First-principles data

Task: estimate the r2SCAN + SOC result for Rb4KCuSb2 (R-3m).
Answer: spin splitting ΔE_VB 0.00 meV, coefficient α of the SOC-induced valence-band spin splitting 0.00 eV Å, spin-orbit-induced spin splitting in the conduction band 0.00 meV and conduction-band spin-splitting coefficient α 0.00 eV Å

Task: estimate the r2SCAN result for GdRu2SiC (Cmcm).
Answer: fractional change in magnetic moment per fractional change in volume 0.02 and bulk modulus under hydrostatic loading 190 GPa